Simulation summary

At the RPBE//rev-vdW-DF2 level, the elementary step CH₂C(CH₂)NC* → CH₂CCH₂* + CN* on Ni-terminated δ-phase Ni₂Si(100) (b < a < c setting) (remark: not checked against measurements) shows a surface reaction energy ΔE, each adsorbate in its own cell of 0.05 eV.